Relaxed structures from a DFT study of these cases:
- Ca on Ga's site with added H near the interface of Si3N4 on the polar faces of GaN
- Ca on Ga's site near the interface of Si3N4 on the polar faces of GaN

They can include metastable forms and reference structures, such as a clean host or a free molecule. Learned potentials proposed many of the starting structures, and made any amorphous part.

A periodic cell (CaGa74H22N146Si50), relaxed in HSE06:
293
Lattice="11.4786 0 0 -0.4415 11.4701 0 -0.2932 -0.2245 23.9293" pbc="T T T"
H 7.245 10.319 0.014
N 10.163 1.232 0.436
N 0.032 6.632 0.533
N 9.186 4.406 0.676
N 1.69 0.433 0.841
N 6.995 1.97 0.795
N 3.841 2.717 0.832
N 0.765 3.568 0.827
N 6.133 4.983 0.755
N 2.17 8.861 0.826
N 10.542 9.639 0.78
N 4.306 11.092 0.771
N 3.061 5.777 0.861
N 8.31 7.359 0.918
N 5.265 8.08 0.882
N 7.42 10.409 1.001
Ga 8.737 2.503 1.251
Ga 9.236 10.972 1.319
Ga 6.532 0.278 1.446
Ga 3.376 0.904 1.45
Ga 0.409 1.682 1.352
Ga 5.695 3.175 1.407
Ga 10.953 4.874 1.41
Ga 7.848 5.565 1.45
Ga 4.754 6.265 1.412
Ga 1.789 7.032 1.355
Ga 10.138 7.847 1.351
Ga 0.843 10.185 1.39
Ga 2.586 4.089 1.462
Ga 6.999 8.618 1.544
Ga 3.921 9.34 1.487
N 0.359 1.751 3.318
N 8.797 2.515 3.258
N 10.97 4.834 3.325
N 1.7 7.092 3.332
N 10.111 7.852 3.306
N 9.223 10.944 3.291
N 6.532 0.206 3.391
N 3.481 0.955 3.393
N 5.658 3.267 3.363
N 2.573 4.008 3.401
N 7.877 5.552 3.365
N 4.819 6.322 3.378
N 7.002 8.617 3.441
N 3.918 9.37 3.4
N 0.818 10.128 3.357
Ga 1.686 0.461 3.973
Ga 10.096 1.249 3.976
Ga 7.015 2.002 3.955
Ga 3.905 2.74 4.022
Ga 0.806 3.514 3.993
Ga 9.214 4.277 3.977
Ga 6.106 5.036 4.015
Ga 3.028 5.813 3.978
Ga -0.042 6.603 3.999
Ga 8.349 7.341 3.999
Ga 2.13 8.863 4.007
Ga 10.535 9.654 3.988
Ga 7.452 10.431 3.99
Ga 5.235 8.09 4.053
Ga 4.345 11.163 4.052
N 1.697 0.481 5.93
N 10.098 1.253 5.923
N 7.011 1.996 5.926
N 0.817 3.516 5.947
N 9.219 4.29 5.927
N 3.03 5.811 5.943
N -0.045 6.575 5.932
N 8.331 7.347 5.927
N 2.151 8.869 5.943
N 10.533 9.656 5.946
N 7.437 10.418 5.927
N 3.909 2.754 5.97
N 6.118 5.04 5.955
N 5.235 8.101 5.986
N 4.341 11.167 5.993
Ga 6.56 0.215 6.592
Ga 3.448 0.977 6.614
Ga 0.382 1.733 6.609
Ga 8.768 2.506 6.579
Ga 5.678 3.253 6.585
Ga 2.583 4.032 6.591
Ga 10.988 4.795 6.583
Ga 7.886 5.566 6.558
Ga 4.79 6.309 6.593
Ga 1.717 7.094 6.583
Ga 10.103 7.854 6.574
Ga 7.015 8.635 6.567
Ga 3.902 9.375 6.608
Ga 0.846 10.167 6.601
Ga 9.194 10.943 6.585
N 8.745 2.554 8.533
N 5.671 3.255 8.539
N 11.012 4.759 8.544
N 7.855 5.562 8.502
N 4.794 6.3 8.547
N 1.727 7.098 8.536
N 10.076 7.712 8.458
N 7.019 8.64 8.522
N 1.035 10.214 8.499
N 9.061 11.072 8.472
N 6.511 0.222 8.556
N 3.476 1.017 8.572
N 0.393 1.723 8.592
N 2.586 4.034 8.555
N 3.947 9.355 8.552
Ga 9.207 4.329 9.112
Ga 6.124 5.024 9.148
Ga -0.051 6.577 9.106
Ga 8.343 7.339 9.093
Ga 5.267 8.088 9.134
Ga 10.057 1.265 9.165
Ga 6.994 1.994 9.171
Ga 3.913 2.778 9.206
Ga 0.848 3.501 9.223
Ga 3.019 5.815 9.189
Ga 2.178 8.881 9.195
Ga 7.424 10.443 9.163
Ga 4.31 11.158 9.159
Ga 1.752 0.458 9.251
Ca 10.55 9.705 9.387
N 8.371 7.402 11.048
N 10.07 1.251 11.13
N 9.21 4.357 11.054
N 6.152 5.002 11.111
N 3.012 5.82 11.149
N -0.057 6.662 11.067
N 5.262 8.057 11.086
N 4.288 11.105 11.111
N 7 1.975 11.154
N 3.908 2.781 11.173
N 0.84 3.542 11.233
N 2.139 8.86 11.19
N 7.453 10.411 11.167
N 1.738 0.442 11.274
Ga 10.976 4.875 11.621
Ga 6.489 0.166 11.708
Ga 8.782 2.572 11.682
Ga 7.884 5.635 11.687
Ga 4.807 6.263 11.704
Ga 10.106 7.912 11.736
Ga 7.011 8.609 11.698
Ga 3.936 9.293 11.728
Ga 3.512 0.984 11.836
Ga 0.359 1.719 11.832
Ga 5.68 3.233 11.769
Ga 1.688 7.078 11.803
N 10.554 9.775 11.753
Ga 2.611 4.068 11.915
Ga 9.127 11.041 11.956
Ga 0.948 10.14 12.091
H 0.208 1.538 13.382
N 6.101 -0.004 13.546
H 3.861 1.164 13.456
N 8.945 2.953 13.548
N 10.811 5.198 13.585
N 8.13 5.777 13.619
N 5.022 6.095 13.608
N 6.982 8.265 13.604
N 10.009 7.786 13.718
N 2.942 4.284 13.804
N 1.416 7.138 13.756
N 4.067 8.673 13.752
N 5.566 3.142 13.862
N 8.999 0.029 13.979
H -0.009 4.51 13.994
H 10.218 8.748 13.992
N 1.612 9.814 14.013
H 6.533 3.375 14.105
Si 9.171 4.557 14.077
H 4.279 9.613 14.118
Si 8.324 7.368 14.204
Si 5.483 7.605 14.2
Si -0.135 6.739 14.328
Si 4.549 4.642 14.356
Si 5.534 1.328 14.542
H 0.451 2.647 14.459
Si 2.414 8.34 14.508
H 9.302 11.02 14.523
Si 6.932 11.211 14.642
Si 8.804 1.736 14.73
N 0.551 3.395 15.15
N 7.213 1.4 15.281
Si 2.178 3.9 15.272
Si 0.925 10.593 15.291
N 1.509 0.801 15.524
N 9.218 4.32 15.743
N 10.687 10.609 15.68
N 3.365 2.729 15.844
N 4.635 0.444 15.904
N 10.091 1.827 15.913
N 5.699 7.643 15.912
N 8.47 7.859 15.874
N 6.581 10.179 15.933
N -0.383 6.759 16.044
N 4.696 4.822 16.089
Si 10.62 3.444 16.178
N 2.811 8.026 16.192
Si -0.116 0.783 16.281
Si 3.014 1.172 16.291
H 9.049 5.094 16.369
N 1.944 5.242 16.41
Si 7.027 8.599 16.452
Si 9.806 7.565 16.927
Si 4.385 7.917 16.918
N 1.299 10.025 16.926
Si 5.261 10.866 16.926
Si 4.529 3.33 16.982
H 6.393 2.029 17.052
Si 3.445 5.386 17.207
Si 0.499 5.719 17.191
Si -0.356 10.184 17.316
N 4.251 9.566 17.536
N 11.068 4.193 17.622
Si 2.521 9.151 17.621
N 5.676 2.337 17.714
H 6.817 6.041 17.842
N 2.578 1.354 17.93
N 10.306 8.898 17.946
N -0.158 0.3 17.999
N 9.402 6.412 18.102
N 4.069 6.685 18.109
N 6.841 0.115 18.177
N 3.496 3.994 18.201
N 7.085 8.764 18.159
H 2.042 0.611 18.349
N 0.604 6.732 18.603
H 8.729 2.131 18.695
Si 7.926 5.978 18.808
Si 2.675 2.723 18.944
Si 7.362 10.358 18.884
N 9.647 2.195 19.122
Si 10.059 3.874 19.063
Si 5.892 1.272 19.154
N 8.356 4.414 19.343
N 2.112 8.831 19.345
Si 10.362 0.674 19.428
Si 10.569 6.498 19.394
N 8.976 10.661 19.499
Si 10.104 9.288 19.649
Si 6.502 8.118 19.726
Si 4.282 6.265 19.831
N 4.974 -0.079 19.949
N 1.306 3.023 19.97
Si 1.607 7.254 19.953
N 3.828 2.278 20.109
N 10.932 4.961 20.081
N 5.43 4.891 20.172
N 2.569 5.849 20.275
N 7.498 6.851 20.25
N 9.894 7.764 20.322
N 4.896 7.916 20.273
N 6.637 9.748 20.318
N 6.4 2.469 20.361
Si 7.112 4.032 20.443
N 2.139 0.311 20.501
Si 1.13 4.647 20.62
N -0.026 9.883 20.586
Si 1.721 10.056 20.581
Si 3.773 0.721 20.799
Si 4.899 3.354 20.757
Si 4.781 9.735 20.803
N 10.993 0.925 21.136
Si 1.132 1.593 21.055
H -0.382 10.699 21.1
N 0.695 7.353 21.549
Si 8.69 7.363 21.475
H 0.153 8.214 21.5
N 3.141 9.883 21.669
Si 7.262 10.089 21.916
N 8.37 0.274 22.146
N 7.364 4.294 22.172
N 0.773 4.824 22.322
N 8.198 8.737 22.314
N 4.516 3.627 22.408
N 9.545 6.018 22.355
N 5.53 10.145 22.396
H 7.57 0.815 22.492
N 4.074 0.935 22.469
Si 9.807 1.251 22.511
N 1.677 2.298 22.533
N 10.124 3.026 22.515
H 5.491 6.108 22.55
Si -0.168 6.228 22.65
Si 8.971 4.387 22.837
Si 5.786 4.714 22.939
Si 3.428 2.401 23.045
Si 0.379 3.346 23.041
Si 4.055 10.828 22.958
H 1.933 8.643 23.736
H 10.181 9.4 23.691
H 7.97 7.289 23.839
H 5.006 7.904 23.794
